First-principles data

Crystal & Space group & Functional & Volume-normalized absorption cross section of a small nanosphere in water (400–700 nm) [μm²/μm³] & Volume-normalized absorption cross section of a small nanosphere in water (700–1350 nm) [μm²/μm³] \\
\hline
Ba4Pt3Au & Pmm2 & r²SCAN & 14 & 5.0 \\
rhombohedral SrCa$_{2}$Zn$_{2}$Ga$_{2}$ & R-3m, no. 166 & r²SCAN & 22 & 4.3 \\
tetragonal La$_{3}$CoBi & I4/mcm, no. 140 & r2SCAN+rVV10 & 12 & 6.8 \\
V12MoGe3 & Pmmm & r²SCAN & 11 & 3.2 \\
tetragonal V$_{3}$Co$_{4}$Ga & P4/mmm, no. 123 & r²SCAN & 7.4 & 2.7 \\
monoclinic Pt$_{3}$Ag$_{4}$ & C2/m, no. 12 & r²SCAN & 19 & 4.3 \\
tetragonal Mg$_{2}$GaSn & P4/mmm, no. 123 & r²SCAN & 8.3 & 3.9 \\
rhombohedral Sr$_{4}$In$_{3}$ & R-3, no. 148 & r²SCAN & 33 & 6.0 \\
hexagonal ErNiP & P6$_{3}$/mmc, no. 194 & r²SCAN & 21 & 7.4 \\
monoclinic La$_{2}$AuIn$_{2}$ & C2/m, no. 12 & r²SCAN & 20 & 6.2 \\
Ca2Pt3InGa4 & P-4m2 & r²SCAN & 27 & 4.5 \\
MgPt2Au & I4/mmm & r²SCAN & 19 & 4.6 \\
monoclinic Zr$_{6}$ON$_{5}$ & C2/m, no. 12 & r²SCAN & 42 & 1.6 \\
orthorhombic Au$_{4}$Al$_{3}$Sn & Pmm2, no. 25 & r²SCAN & 12 & 2.9 \\
tetragonal CaAgAuSi$_{2}$ & I-4m2, no. 119 & r²SCAN & 17 & 9.8 \\
rhombohedral Pd$_{3}$Ga$_{2}$ & R-3m, no. 166 & r²SCAN & 25 & 4.3 \\
hexagonal Zr$_{2}$Fe$_{12}$P$_{7}$ & P-6, no. 174 & r²SCAN & 11 & 3.5 \\
rhombohedral Ni$_{2}$RuPdAl$_{4}$ & R-3m, no. 166 & r²SCAN & 24 & 4.9 \\
SrAu2GaSn & P4/nmm & r²SCAN & 22 & 4.3 \\
Pd2Cu2Au5 & P-1 & r²SCAN & 23 & 4.9 \\
cubic ScPd$_{2}$Sb & Fm-3m, no. 225 & r²SCAN & 18 & 3.7 \\
La3Zn2Si4 & C2/m & r²SCAN & 16 & 5.0 \\
monoclinic Nb$_{4}$CTe$_{5}$ & C2/m, no. 12 & r²SCAN & 12 & 5.7 \\
rhombohedral PdTi$_{3}$S$_{6}$ & R-3, no. 148 & r²SCAN & 16 & 8.1 \\